Simulation summary

| Crystal | Space group | System | Functional | Remark | Top optical phonon [cm⁻¹] |
|---|---|---|---|---|---|
| orthorhombic MgCaS2 | Cmcm | - | PET-MAD-S 1.6 (machine-learned potential) | without LO-TO splitting | 383 |
| monoclinic ZrRb2ClI3Br2 | Cm | [001] axis strained by +3%, remaining dimensions unchanged | r2SCAN | without LO-TO splitting | 295 |